Calculations on Hf4NbGe4 [Pnma] with r2SCAN, harmonic yield a maximum phonon wavenumber at the r2SCAN level of 285 cm^-1, a lowest r2SCAN phonon frequency at zone-boundary points q = G/2 (negative if imaginary) of 30 cm^-1, an edge wavenumber ratio ν<sub>high</sub>/ν<sub>low</sub> for the first gap in the r2SCAN lattice vibration spectrum (1 in the absence of a gap) of 1.04, an RMS displacement of Ge along one axis at 0 K (r2SCAN) of 0.037 Å, an average vibrational frequency of Ge (r2SCAN) of 195 cm^-1 and a r²SCAN average force constant of germanium of 176 N/m.

Calculations on CaPdSn<sub>2</sub> [Cmcm] with r2SCAN meta-GGA yield an E<sub>form</sub> of -0.69 eV/atom.

Calculations on the (010) surface of MnC6H2O4N2·2H2O [P-1] with r2SCAN meta-GGA yield a surface energy of 0.17 J m⁻².

With r2SCAN meta-GGA, we obtain for Ti<sub>3</sub>Sn<sub>7</sub>O<sub>20</sub> [Cmmm] an ε<sub>elec</sub> from r2SCAN of 4.79.